Computed values

(100) ordered ZnSe₀.₆Te₀.₄ surface (space group Imm2), film thickness 8.2 Å | PET-MAD-S 1.6 (machine-learned potential) | specific surface energy 0.4 J m⁻²
(110) ordered Sn₀.₅Si₀.₅O₂ surface (space group I4₁/amd), film thickness 9.3 Å | rigid-ion Morse (force field) | specific surface energy 2.1 J m⁻²
RuZnB₄ (space group Pmm2), Hᵢ (q = 0) defect, 24-atom supercell | PBE | density of electronic states g(E) within roughly 0.4 eV on either side of the Fermi level 0.324 states/eV per atom
LaAuAl₃ (space group I4mm), V_La (q = 0) defect, 25-atom supercell | PBE | average displacement of first-nearest-neighbor atoms away from the defect site -0.008 Å | maximum host-atom displacement 0.102 Å
Nb₃VSe₈ (space group P3m1), neutral antisite vanadium on the Nb sublattice (site 3 of 3), 36-atom supercell | PBE+D3(BJ) | average displacement of first-nearest-neighbor atoms away from the defect site -0.067 Å | maximum host-atom displacement 0.070 Å
Ga₄Al₂P₃SbAs₂ (space group Cm) | HSE06@PBE | calculated energy band gap 1.3 eV
(112̄0) ordered Mg₀.₅Zn₀.₅O surface (space group P3m1), film thickness 6.5 Å | HSE06@PBE | ionization energy 7.3 eV
3R-CaSi2 (space group R-3m), (11-20) surface, 7.6 Å film | vdW-DF | specific surface energy 1.1 J m⁻²
CdZnO2 (space group P3m1) | PBEsol (remark: doubtful) | single-crystal elastic constant C44 17.89 GPa | ν_VRH 0.403 | polycrystalline longitudinal elastic wave velocity v_l 4.862 km s⁻¹ | transverse acoustic velocity v_T in polycrystalline form 1.957 km s⁻¹ | elastic Debye temperature θ_D 275.1 K
KFe₂As₂ (space group I4/mmm) | LDA | magnetization M 0.3 μ_B/atom
Cs₂MnS₂ (space group Ibam), P_S defect, P doping level: 12.5% | PBEsol | total spin magnetic moment of the cell 19 μ_B | maximum site-projected spin moment 4.141 μ_B
Nb3W5 (space group Im-3m) | PBEsol | frequency of the highest optical mode at Γ in the computed cell 264.2 cm-1 | alloy formation energy referenced to the Im3̄m phases of niobium and tungsten -56.30 meV per atom | ν_VRH 0.315 | polycrystalline longitudinal elastic wave velocity v_l 5.233 km s⁻¹ | transverse acoustic velocity v_T in polycrystalline form 2.719 km s⁻¹ | elastic Debye temperature θ_D 357.5 K
GaAl5P2As4 (space group Cm), (010) surface, 18.0 Å film | RPBE (remark: doubtful: it includes the strain energy of another functional's geometry) | specific surface energy 0.7 J m⁻²
NbBSi2 (space group R3m), (11-20) surface, 4.7 Å film | PBEsol | specific surface energy 1.7 J m⁻²
InGa₃AlN₅ (space group Cm), Alᵢ (q = 0) defect, 30-atom supercell, referenced to the pure elements | MACE-MPA-0 (machine-learned potential) | defect formation energy 3.3 eV
(010) beta-Mn₂V₂O₇ surface (space group C2/m), film thickness 8.5 Å | LDA | maximum site-projected spin moment 3.523 μ_B
(101̄0) Ni₂Ge surface (space group P6₃/mmc), film thickness 10.5 Å | PBE | work function 4.8 eV
In₃As₂Sb (space group P3m1), V_As (q = 0) defect (site 1 of 4), 36-atom supercell | PBEsol (remark: doubtful) | total spin magnetic moment of the cell 0.337 μ_B | maximum site-projected spin moment 0.030 μ_B
(112̄0) NiFe surface (space group R3̄m), film thickness 3.7 Å | PBE (remark: doubtful: it includes the strain energy of another functional's geometry) | specific surface energy 2.6 J m⁻²
Ga₃Al₂As₃P₂ (space group Cm) | LDA (remark: doubtful) | m_e* 0.34 mₑ
LiBiTi2O6 (space group Pm), neutral O vacancy (next to 2 Li and 2 Ti), 30-atom cell | HSE06 | calculated largest gap near E_F 3.184 eV | calculated gap between the highest occupied and lowest unoccupied levels 1.000 eV
ordered Ge₀.₂₅Si₀.₇₅ (space group P3m1), Ge_Si (q = 0) defect (next to 1 Ge and 3 Si), 36-atom supercell at -1.5% equibiaxial strain parallel to (0001), Si-rich growth conditions | AM05 (remark: doubtful: it includes the strain energy of another functional's geometry) | defect formation energy -0.1 eV
TiNbSe₂Te₂ (space group Pm), I_Se defect (next to 1 Nb and 2 Ti), substitution level 1/8 | optB88-vdW | density of electronic states g(E) within roughly 0.4 eV on either side of the Fermi level 0.573 states/eV per atom
Ag6InSn (space group P4/mmm), Ge substituting for In, 1 in 4 | PBE (remark: doubtful: the k-mesh, or the interpolation on it, may be too coarse) | density of electronic states g(E) within roughly 0.4 eV on either side of the Fermi level 0.264 states/eV per atom